{"compound": "C3NTi2V2", "space_group": "R-3m, no. 166", "method": "r2SCAN+SOC", "DOS within ~0.4 eV of EF [states/eV per atom]": 0.432}
{"compound": "CaYPd5Si2", "space_group": "P4/mmm", "system": "neutral Si vacancy, 36-atom cell", "method": "HISS", "DOS within ~0.4 eV of EF [states/eV per atom]": 0.342}
{"compound": "D019 SnTi3", "space_group": "P6_3/mmc, no. 194", "system": "vanadium at the Sn position, 1 in 6", "method": "HSEsol+SOC", "DOS within ~0.4 eV of EF [states/eV per atom]": 0.720}
{"compound": "PtCu3Zn4", "space_group": "Pmma", "system": "neutral C interstitial, 32-atom cell", "method": "HSE06", "DOS within ~0.4 eV of EF [states/eV per atom]": 0.222}
{"compound": "Ag5Bi2O6", "space_group": "P-31m, no. 162", "method": "MS1", "DOS within ~0.4 eV of EF [states/eV per atom]": 0.266}
{"compound": "LaPdZn", "space_group": "P31m, no. 157", "system": "Hf at the La position, 1 in 9", "method": "HISS", "DOS within ~0.4 eV of EF [states/eV per atom]": 0.558}
{"compound": "Nb3Sb", "space_group": "Pm-3n", "system": "neutral Nb vacancy, 32-atom cell", "method": "PBEsol", "DOS within ~0.4 eV of EF [states/eV per atom]": 0.695}
{"compound": "OZr3", "space_group": "P6_322, no. 182", "system": "Br at the O position, 1 in 6", "method": "r²SCAN", "DOS within ~0.4 eV of EF [states/eV per atom]": 0.651}
{"compound": "Sn3Zr5", "space_group": "P6_3/mcm, no. 193", "system": "Cd at the Sn position, 1 in 12", "method": "PBEsol", "DOS within ~0.4 eV of EF [states/eV per atom]": 0.654}
{"compound": "Cu4Ni5", "space_group": "I4/mmm, no. 139", "method": "WC", "DOS within ~0.4 eV of EF [states/eV per atom]": 1.496}
{"compound": "Ca3Pd4Sr", "space_group": "P4/mmm, no. 123", "method": "PBEsol", "DOS within ~0.4 eV of EF [states/eV per atom]": 0.381}
{"compound": "As2CoU", "space_group": "P4/nmm, no. 129", "method": "BEEF-vdW", "DOS within ~0.4 eV of EF [states/eV per atom]": 1.381, "spin polarization near EF [%]": 55.67, "largest local spin magnetic moment μ_spin [Bohr magnetons]": 1.477}
{"compound": "Ni3Au4", "space_group": "I4/mmm", "system": "Ga substituting for Au (13-fold site), 1 in 20", "method": "PBEsol", "DOS within ~0.4 eV of EF [states/eV per atom]": 1.133, "net spin magnetisation per cell [Bohr magnetons]": 3.792, "largest local spin magnetic moment μ_spin [Bohr magnetons]": 0.441}
{"compound": "Ag2V3", "space_group": "Fmmm, no. 69", "method": "HSE06", "DOS within ~0.4 eV of EF [states/eV per atom]": 0.523}
{"compound": "Bi3Se4", "space_group": "R-3m, no. 166", "system": "Ti at the Bi position (site 1 of 2), 1 in 12", "method": "optPBE-vdW", "DOS within ~0.4 eV of EF [states/eV per atom]": 0.651, "net spin magnetisation per cell [Bohr magnetons]": 0.002, "largest local spin magnetic moment μ_spin [Bohr magnetons]": 0.001}
{"compound": "Ti6Pt7Al16", "space_group": "Fm-3m", "system": "Pb substituting for Al (13-fold site), 1 in 16", "method": "r²SCAN", "DOS within ~0.4 eV of EF [states/eV per atom]": 0.303}
{"compound": "S2Sc3Te2", "space_group": "P-1, no. 2", "method": "r2SCAN+rVV10", "DOS within ~0.4 eV of EF [states/eV per atom]": 0.326}
{"compound": "Al8Cu2IrRu", "space_group": "P422, no. 89", "system": "neutral vacancy on the Cu sublattice (next to 8 Al and 2 Ir), 48-atom cell", "method": "PBEsol", "DOS within ~0.4 eV of EF [states/eV per atom]": 0.443}
{"compound": "Pd5Au2Ag", "space_group": "Pbam", "system": "neutral Ag-on-Au antisite, 32-atom cell", "method": "WC", "DOS within ~0.4 eV of EF [states/eV per atom]": 1.077}
{"compound": "NbP2TaTi4", "space_group": "Amm2, no. 38", "method": "HSE06", "DOS within ~0.4 eV of EF [states/eV per atom]": 0.495, "Hill-averaged shear modulus GH [GPa]": 99.93, "Young's modulus (Voigt–Reuss–Hill average) [GPa]": 254.5, "highest Γ-point phonon frequency of the simulation cell [cm^-1]": 425.9, "excess enthalpy over a mechanical mixture of Cmcm Ti2TaP and Cmcm Ti2NbP [meV per atom]": -0.038, "ν_VRH": 0.274}
{"compound": "As2In3Sb", "space_group": "P-3m1, no. 164", "system": "neutral Sb self-interstitial, 24-atom cell", "method": "mBEEF", "DOS within ~0.4 eV of EF [states/eV per atom]": 0.318}
{"compound": "AuGa2Pt", "space_group": "Pmc2_1, no. 26", "method": "WC", "DOS within ~0.4 eV of EF [states/eV per atom]": 0.278}
{"compound": "Pd5ScTe", "space_group": "P4/mmm, no. 123", "method": "r2SCAN-L", "DOS within ~0.4 eV of EF [states/eV per atom]": 0.377}
{"compound": "Ge2PdPt3", "space_group": "Pmc2_1, no. 26", "method": "PBEsol", "DOS within ~0.4 eV of EF [states/eV per atom]": 0.199}